Within r²SCAN+rVV10, the reaction HfCl4 → HfCl3* + Cl* at a full inhibitor layer of methanethiol (bound by MeSH → CH3S* + ½ H2; 8.1 per nm²), less one molecule per cell, on clean tungsten (110) surface (slab cell with a surface area of 1.48 nm²) (remark: an unconfirmed saddle; other bonds change too; the inhibitors move aside, over an unknown barrier; the reference layer relaxed to a lower form) is found to have a net Bader charge of the reacting W atom at the TS of 0.46 e, a net Bader charge of the reacting Hf atom at the TS of 2.36 e and a net Bader charge of the reacting Cl atom at the TS of -0.66 e.